DFT results

Q: What does MACE-MPA-0 (machine-learned potential) give for LuO₄Y (space group Cm)?
A: The B0 is 160 GPa.

Task: estimate the HSE result for Mo₃Ta₄ (space group P6/mmm).
Answer: B0 232 GPa

Task: estimate the GGA-PBEsol result for Co₄FeV₃ (space group I4/mmm).
Answer: B0 250 GPa

Task: estimate the GGA-PBEsol result for CoCu (space group P-3m1).
Answer: B0 198 GPa

Q: What does DFT-LDA give for Ba₃CdO₄ (space group Cmmm)?
A: The B0 is 73 GPa.

Q: What does PET-OMat-S (machine-learned potential) give for AgMg₄NiPd₂ (space group R-3m)?
A: The B0 is 83 GPa.

Q: What does MACE-MPA-0 (machine-learned potential) give for GeLaPZn₂ (space group Cmcm)?
A: The B0 is 66 GPa.

Q: What does MACE-MPA-0 (machine-learned potential) give for ordered MnSe₀.₂Te₀.₈ (space group I-4m2) (keeping the Cd₅SeTe₄ lattice)?
A: The B0 is 36 GPa.

Task: estimate the PET-MAD-S 1.6 (machine-learned potential) result for SrCd2N2 (space group P-3m1).
Answer: B0 95 GPa

Task: estimate the MACE-MPA-0 (machine-learned potential) result for Co2AgAl (space group P4/mmm).
Answer: B0 136 GPa

Q: What does r²SCAN give for F₆GaInNi (space group P312)?
A: The B0 is 44 GPa.

Task: estimate the GGA-PBEsol result for Ca2LaBiO6 (space group C2/m).
Answer: B0 121 GPa

Task: estimate the SevenNet-0 (machine-learned potential) result for Al₃CuPt₄ (space group P2/m) (keeping the Ag₄CuAl₃ lattice).
Answer: B0 98 GPa

Q: What does MACE-MPA-0+D3(BJ) (machine-learned potential) give for Ga₄In₂S₃Te₃ (space group Cm)?
A: The B0 is 27 GPa.

Task: estimate the SevenNet-l3i5 (machine-learned potential) result for HfLa₂Sn₂ (space group Immm).
Answer: B0 54 GPa

Q: What does GGA-PBEsol give for FeP₂Ta₆ (space group P-62m)?
A: The B0 is 238 GPa.